## amorphous GeSe2, reaction Se-Se + HBr → Se-Br + H-Se of one molecule with one Se-Se bond, at one 2.36 Å bond picked as typical, with the attacked Se bonded to 1 Ge and 1 Se, and the leaving Se to 1 Se and 1 Ge at an angle of 101° to the bond
r²SCAN+rVV10 results
remark: barely checked against measurements; a learned potential made the glass; other bonds change too; probably about 0.2 eV too low, to judge by coupled cluster on molecules
transition-state energy (relative to the free gas and the empty glass): 1.04 eV
activation barrier (from the molecule's lowest state beside the bond): 1.29 eV